Simulation summary

Sr2GeTcO6 (P4/mmm); r²SCAN; net spin moment 0.0 μ_B/atom